{"compound": "Al2PAs", "space_group": "P3m1", "system": "+2% biaxial strain in the (0001) plane", "method": "GW (G₀W₀@PBE)", "calculated electronic band gap [eV]": 2.25}